{"compound": "YPd4CuIn2", "space_group": "R-3m", "method": "r²SCAN", "average Bader volume of Y [Å³]": 14.2, "average Bader volume of Pd [Å³]": 19.5, "average Bader volume of Cu [Å³]": 12.6, "average Bader volume of In [Å³]": 17.1}